At the r2SCAN-D4//ωB97X-D3(BJ) level, the gas-phase dissociative ionization e⁻ + PH(OMe) → P(OMe)⁺ + H + 2 e⁻ (remark: not checked against measurements) shows a 0 K thermochemical threshold energy of 11.11 eV.

At the r2SCAN-D4//ωB97X-D3(BJ) level, the reaction ScCl3(AsH3)(g) + e⁻ → ScCl3(g) + AsH3⁺(g) + 2e⁻ (remark: not checked against measurements) shows a 0 K thermochemical threshold energy of 10.50 eV.

At the PBE0-D3(BJ)//ωB97X-D3(BJ) level, e + GeHBr2 → Br + GeHBr+ + 2e (dissociative ionization, gas phase) (remark: not checked against measurements) shows a 0 K thermochemical threshold energy of 11.26 eV.

According to ωB97M-V//ωB97X-D3(BJ), the gas-phase dissociative ionization e⁻ + ZrCp2Cl → ZrCp2 + Cl⁺ + 2 e⁻ (remark: not checked against measurements) has a 0 K thermochemical threshold energy of 18.26 eV.

At the ωB97M-V//ωB97X-D3(BJ) level, the gas-phase dissociative electron attachment e⁻ + Ta(NH2)3 → Ta(NH2)2 + NH2⁻ (remark: not checked against measurements) shows a 0 K thermochemical threshold energy of 3.60 eV.

At the B2GP-PLYP-D3(BJ)//ωB97X-D3(BJ) level, the gas-phase dissociative ionization e⁻ + Ni(MeCp)F → Ni(MeCp)⁺ + F + 2 e⁻ (remark: not checked against measurements; a ground state's spin is unsure) shows a 0 K thermochemical threshold energy of 11.88 eV.

According to r2SCAN-D4//ωB97X-D3(BJ), the gas-phase dissociative ionization e⁻ + IrH(PF3)3 → Ir(PF3)3 + H⁺ + 2 e⁻ (remark: not checked against measurements) has a 0 K thermochemical threshold energy of 17.01 eV.

At the r2SCAN-D4//ωB97X-D3(BJ) level, the gas-phase ion-pair formation e⁻ + Te(OH)2 → Te(OH)⁺ + OH⁻ + e⁻ (remark: not checked against measurements) shows a 0 K thermochemical threshold energy of 9.70 eV.

According to B2GP-PLYP-D3(BJ)//ωB97X-D3(BJ), the electron-attachment-induced fragmentation of vapor-phase WOF2 into WF2⁻ and neutral O (remark: not checked against measurements; a ground state's spin is unsure) has a 0 K thermochemical threshold energy of 6.66 eV.

At the r2SCAN-D4//ωB97X-D3(BJ) level, the process ZnH(SH)(g) + e⁻ → Zn(SH)(g) + H⁺(g) + 2e⁻ (remark: not checked against measurements) shows a 0 K thermochemical threshold energy of 16.88 eV.

At the CCSD(T)//ωB97X-D3(BJ) level, the gas-phase DEA pathway of InH2(AsH3) with InH2⁻ as the ionic fragment and AsH3 as the neutral fragment (remark: not checked against measurements) shows a 0 K thermochemical threshold energy of -1.17 eV.

According to B2GP-PLYP-D3(BJ)//ωB97X-D3(BJ), the gas-phase dissociative ionization e⁻ + RuCl(OH) → Ru(OH) + Cl⁺ + 2 e⁻ (remark: not checked against measurements) has a 0 K thermochemical threshold energy of 17.07 eV.

According to r2SCAN-D4//ωB97X-D3(BJ), the process RuF3Cl(g) + e⁻ → RuF3(g) + Cl⁺(g) + 2e⁻ (remark: not checked against measurements; a ground state's spin is unsure) has a 0 K thermochemical threshold energy of 15.95 eV.

At the r2SCAN-D4//ωB97X-D3(BJ) level, the gas-phase dissociative ionization e⁻ + TiCpH → TiCp + H⁺ + 2 e⁻ (remark: not checked against measurements; a ground state's spin is unsure) shows a 0 K thermochemical threshold energy of 16.68 eV.

At the PBE0-D3(BJ)//ωB97X-D3(BJ) level, the gas-phase dissociative ionization e⁻ + InMe(NMe3) → In(NMe3) + CH3⁺ + 2 e⁻ (remark: not checked against measurements) shows a 0 K thermochemical threshold energy of 12.19 eV.

According to B2GP-PLYP-D3(BJ)//ωB97X-D3(BJ), the gas-phase dissociative ionization e⁻ + SnH3(SiMe3) → SnH3⁺ + SiMe3 + 2 e⁻ (remark: not checked against measurements) has a 0 K thermochemical threshold energy of 10.56 eV.

According to PBE0-D3(BJ)//ωB97X-D3(BJ), the gas-phase dissociative ionization e⁻ + BCl2(NSi2H6) → BCl2⁺ + NSi2H6 + 2 e⁻ (remark: not checked against measurements) has a 0 K thermochemical threshold energy of 13.10 eV.

According to CCSD(T)//ωB97X-D3(BJ), the gas-phase dissociative electron attachment e⁻ + GeH2(NMe2) → GeH2 + NMe2⁻ (remark: not checked against measurements) has a 0 K thermochemical threshold energy of 1.62 eV.

At the ωB97M-V//ωB97X-D3(BJ) level, the gas-phase dissociative ionization e⁻ + SnClBr → SnCl⁺ + Br + 2 e⁻ (remark: not checked against measurements) shows a 0 K thermochemical threshold energy of 10.43 eV.

At the r2SCAN-D4//ωB97X-D3(BJ) level, the gas-phase dissociative ionization e⁻ + IrCp(NH3) → Ir(NH3) + Cp⁺ + 2 e⁻ (remark: not checked against measurements) shows a 0 K thermochemical threshold energy of 11.81 eV.

At the r2SCAN-D4//ωB97X-D3(BJ) level, the process IrF(NH2)(g) + e⁻ → Ir(NH2)(g) + F⁺(g) + 2e⁻ (remark: not checked against measurements; a ground state's spin is unsure) shows a 0 K thermochemical threshold energy of 22.44 eV.

At the r2SCAN-D4//ωB97X-D3(BJ) level, the dipolar dissociation (DD) channel e⁻ + MoOFCl → Cl⁻ + [MoOF]⁺ + e⁻ (gas phase) (remark: not checked against measurements) shows a 0 K thermochemical threshold energy of 9.44 eV.

According to PBE0-D3(BJ)//ωB97X-D3(BJ), e + HfCl2Br → Cl + HfClBr+ + 2e (dissociative ionization, gas phase) (remark: not checked against measurements) has a 0 K thermochemical threshold energy of 12.58 eV.

At the ωB97M-V//ωB97X-D3(BJ) level, the gas-phase dissociative electron attachment e⁻ + WCl5(PMe3) → WCl5⁻ + PMe3 (remark: not checked against measurements; far from the other functionals) shows a 0 K thermochemical threshold energy of -2.04 eV.